tetragonal Mn-Ni-Ag compound Mn2Ni3Ag (space group P4/mmm, no. 123) by MS1 => total magnetic moment per atom 1.64 μB per atom
trigonal Mn-Ni-Ga compound MnNi3Ga2 (space group P-3m1, no. 164), (0001)-plane biaxial strain: -0.75% by MS-PBEl => total magnetic moment per atom 0.74 μB per atom
cubic magnesium nickel antimonide (MgNiSb) (space group F-43m, no. 216), using the InNiSb cell parameters by GGA-PBEsol => total magnetic moment per atom 0.00 μB per atom
trigonal magnesium manganese mercury selenide (Mg3Mn2HgSe6) (space group P3m1, no. 156) by GGA-PBEsol (remark: not the ground state) => total magnetic moment per atom 0.83 μB per atom
orthorhombic Mn-Pt compound MnPt2 (space group Immm, no. 71), using the VPt2 cell parameters by r2SCAN+rVV10 => total magnetic moment per atom 1.33 μB per atom
VHfS4 (space group P-6m2) by MS-B86bl => total magnetic moment per atom 0.17 μB per atom
orthorhombic vanadium tantalum oxide (VTaO4) (space group F222, no. 22) by r²SCAN (remark: not the ground state) => total magnetic moment per atom 0.00 μB per atom
cubic niobium rhodium antimonide (NbRhSb) (space group F-43m, no. 216) by r2SCAN-L => total magnetic moment per atom 0.33 μB per atom
tetragonal Fr2MnI4Cl2 (space group I4/mmm, no. 139) by r²SCAN => total magnetic moment per atom 0.34 μB per atom
hexagonal iron germanide (space group P6/mmm, no. 191) by HSE => total magnetic moment per atom 1.32 μB per atom [experimental value: FeGe (B20, P213): saturation moment per atom = 0.5 μB (bulk, field-saturated helimagnet)]
tetragonal manganese zinc oxide (MnZnO2) (space group P-4m2, no. 115) by r2SCAN+rVV10 => total magnetic moment per atom 1.25 μB per atom
Cu2Sb-type manganese aluminum germanide (space group P4/nmm, no. 129), uniaxial strain ε = -2% along [001] by AM05 => total magnetic moment per atom 0.68 μB per atom [experimental value: unstrained MnAlGe (Cu2Sb type, P4/nmm): saturation moment per atom = 0.567 μB]
anti-ThCr2Si2-type Er2BiO2 (space group I4/mmm) by GGA-PBEsol => total magnetic moment per atom 1.13 μB per atom
monoclinic chromium copper selenide (CrCuSe4) (space group P2/m, no. 10), using the CrAuSe4 cell parameters by DFT-LDA => total magnetic moment per atom 0.00 μB per atom
tetragonal Y-Fe-Mg compound Y3Fe2Mg (space group P4/mmm, no. 123) by r²SCAN (remark: doubtful: it relaxed to a cell whose proportions differ from the given one's by over 8%) => total magnetic moment per atom 0.65 μB per atom
monoclinic YVOSe2 (space group C2/m, no. 12), at a pressure of 5 GPa by GGA-PBEsol => total magnetic moment per atom 0.39 μB per atom
CaRuO4 (space group I41/a), +0.5% biaxial strain in the (001) plane by r²SCAN => total magnetic moment per atom 0.00 μB per atom
tetragonal Hf-Fe-Co-Al compound Hf2FeCoAl8 (space group I4/mmm, no. 139) by HISS => total magnetic moment per atom 0.11 μB per atom
trigonal niobium tungsten titanium oxide (NbWTiO9) (space group P3m1, no. 156), using the NbWIrO9 cell parameters by r²SCAN (remark: doubtful) => total magnetic moment per atom 0.25 μB per atom
CdV2O4 (space group Fd-3m) by TASK (remark: not the ground state) => total magnetic moment per atom 0.57 μB per atom
trigonal molybdenum platinum telluride (MoPtTe4) (space group P-3m1, no. 164) by rVV10 => total magnetic moment per atom 0.03 μB per atom
CsCl-type cobalt monosilicide, (001)-plane biaxial strain: -1.5% by GGA-PBEsol => total magnetic moment per atom 0.24 μB per atom
PtRuCuAl (space group P42/mmc) by HSE => total magnetic moment per atom 0.33 μB per atom
MnSi4 (space group Im-3m), on the lattice of MnGe4 by GGA-PBEsol => total magnetic moment per atom 0.45 μB per atom
cubic V-Au compound VAu7 (space group Fm-3m, no. 225) by DFT-LDA => total magnetic moment per atom 0.40 μB per atom
L12 CrNi3 by optB88-vdW+SOC => total magnetic moment per atom 0.55 μB per atom
Zn3CoN (space group P4/mmm), +2% uniaxial strain along [001], other dimensions held by r²SCAN => total magnetic moment per atom 0.19 μB per atom
tetragonal Al-Mo-W-Co compound Al6MoWCo4 (space group I4/mmm, no. 139) by MS2 => total magnetic moment per atom 0.18 μB per atom
tetragonal silver manganese gallium telluride (AgMn2GaTe4) (space group I-42m, no. 121), using the AgMn2InTe4 cell parameters by MS0 => total magnetic moment per atom 0.00 μB per atom
cubic manganese hexafluorotitanate (MnTiF6) (space group Fm-3m, no. 225) by WC => total magnetic moment per atom 0.62 μB per atom
tetragonal Nb-Fe-Re compound Nb10FeRe (space group I4/mmm, no. 139) by PBEsol+SOC => total magnetic moment per atom 0.04 μB per atom
tetragonal gadolinium bismuth oxide (Gd2BiO2) (space group I4/mmm, no. 139), uniaxial strain ε = +1% along [001] by GGA-PBEsol => total magnetic moment per atom 2.79 μB per atom